Calculated properties

RS-DDH predicts that a substitutional O impurity at the S site in Ag2 In2 S1 Se3 (C2) (1 in 4) has a calculated widest gap near the Fermi level of 0.921 eV and a calculated gap between filled and empty levels of 0.921 eV.
PBEsol gives Al1 Ba1 Ir1 O6 (P312) an elastic constant C44 of 32.59 GPa, a Poisson's ratio (Hill average) of 0.330, a longitudinal speed of sound in a polycrystal of 4.943 km/s, a transverse speed of sound in a polycrystal of 2.489 km/s and an elastic Debye temperature of 343.7 K.
PET-OMAD-S (machine-learned potential) predicts that the (100) surface of Sr1 Zn3 (C2/m) (15.2 Å film) has a surface energy of 0.65 J/m2.
r²SCAN gives the (100) surface of Co3 Ga1 (I4/mmm) (5.4 Å film) a surface energy of 1.92 J/m2.
r²SCAN gives Al12 Ta1 W3 (Immm) a density of states within about 0.4 eV of the Fermi level of 0.468 states/eV per atom and an energy of mixing from TaAl3 and WAl3 in the I4/mmm structure of -4.824 meV/atom.
HISS predicts that Ag1 Ba1 Bi1 (P-6m2) has a density of states within about 0.4 eV of the Fermi level of 0.052 states/eV per atom.
r²SCAN predicts that a substitutional Ge impurity at the Bi site in Bi1 Pd5 Se1 (P4/mmm) (1 in 4) has a substitution energy of -0.11 eV.
GAM gives a neutral Mg-site vacancy in ordered Mg0.5Zn0.5Sc (P4/mmm) (32-atom cell) a density of states within about 0.4 eV of the Fermi level of 0.986 states/eV per atom.
PBEsol gives K1 Na2 Se4 V1 (I-42m) a hole mass (harmonic mean over directions) of 0.886 m_e.
SOGGA gives Si substituting for N in Rb2TeN2 (C2/c) (1 in 12) a net spin moment of the cell of 1 μB and a largest spin moment on one atom of 0.176 μB.
r²SCAN predicts that a neutral Nb interstitial in ordered NbAs0.125P0.875 (Amm2) (32-atom cell, from the pure elements) has a formation energy of 5.99 eV.
LDA gives an atomically thin sheet of S1 Se3 Sn1 Zr1 (Pm) (2 layers) a calculated band gap of 0.54 eV.
r²SCAN gives SnGeO4 (Cmmm) a lattice constant a of 6.428 Å, a lattice constant b of 6.544 Å and a lattice constant c of 3.043 Å.
MS-PBEl predicts that the (001) surface of FeAl (Imma) (16.3 Å film) (remark: doubtful: the cells may differ in a second way, such as a distortion that only some of them made, so their differences needn't come from the stated change) has a density of states within about 0.2 eV of the Fermi level of 0.558 states/eV per atom.
r²SCAN gives Ga3 Rh1 Sr1 (I4mm) a density of states within about 0.2 eV of the Fermi level of 0.496 states/eV per atom.
r²SCAN+D3(BJ) predicts that the (001) surface of perovskite YScO3 (8.1 Å film) has an electron affinity of 1.92 eV.
TASK gives the (001) surface of Hf1 Si1 Ta1 (I4/mmm) (7.2 Å film) a work function of 2.67 eV.
PBEsol gives the (100) surface of N1 Ti1 V1 (P4/nmm) (6.0 Å film) a surface energy of 2.99 J/m2.
PBEsol gives the (001) surface of Al1 Au2 (Pnma) (17.7 Å film) a density of states within about 0.2 eV of the Fermi level of 0.292 states/eV per atom.
PET-OMat-S (machine-learned potential) gives Hf1 Ir4 Sb4 Zr3 (P-42m) a volume of 21.9 Å³/atom.
rVV10 gives a substitutional Fe impurity at the Pt site (site 5 of 5) in ordered PtSe1.8Te0.2 (P1) (1 in 10) a density of states within about 0.4 eV of the Fermi level of 0.341 states/eV per atom, a spin polarisation near the Fermi level of -20.75 %, a net spin moment of the cell of 0.931 μB and a largest spin moment on one atom of 1.001 μB.
mTASK gives a substitutional Pb impurity at the Ga site in ordered Ga0.2Al0.8N (I4/m) (1 in 4) a net spin moment of the cell of 1 μB and a largest spin moment on one atom of 0.300 μB.
HSE06 predicts that neutral Li at an interstitial site in As1 O6 Pb1 Pt1 (P312) (27-atom cell, from the pure elements) (remark: doubtful: it includes the strain energy of another functional's geometry) has a formation energy of -3.61 eV.
r²SCAN+rVV10 gives the (110) surface of Co3 Cu1 Pt4 (P4/mmm) (3.8 Å film) a magnetic moment of 1.05 μB/atom.
r²SCAN predicts that a substitutional Ir impurity at the Al site (next to 1 N) in Al6 C3 N2 (R-3m) (1 in 24) has a lattice constant a of 3.267 Å, a lattice constant c of 40.12 Å, a mean distance from the doped site to its nearest neighbour of 2.091 Å and a change in volume per atom of 0.334 %.
r²SCAN+D3(BJ) gives an atomically thin sheet of As1 Ga1 Si1 Te1 (P3m1) (3 layers) (remark: doubtful) an ionization potential of 5.42 eV.
vdW-DF2 gives a (10-10) thin film of Co1 Fe3 Ta2 (about 12 Å thick (on the ordered crystal's own axes)) a magnetic moment of 0.52 μB/atom.
PBEsol gives PtIn2 (Fm-3m) a formation energy of -0.48 eV/atom.
LDA predicts that a substitutional Li impurity at the Nb site in C15 NbCo2 (Fd-3m) (1 in 8) (remark: doubtful: it includes the strain energy of another functional's geometry) has a substitution energy of 0.79 eV.
LDA predicts that Bi substituting for Ti in anti-CdI2-type Ti2O (P-3m1) (1 in 18) has a density of states within about 0.4 eV of the Fermi level of 0.534 states/eV per atom.
PBEsol predicts that a substitutional Mg impurity at the Zn site in Co1 Zn1 Zr2 (P4/mmm) (1 in 8) has a substitution energy of 1.02 eV.
r²SCAN predicts that Ba1 P2 Zr1 (C2/m) has a volume of 25.0 Å³/atom.